DFT results

Compound, Symmetry, System, Theory, E_surf [J m-2]
La2Au, No. 62, "(101)-oriented surface, top layer La, then Au", r²SCAN, 0.97
TaNb2B4, No. 71, "(001)-oriented surface, top layer Nb, then B", r²SCAN, 3.20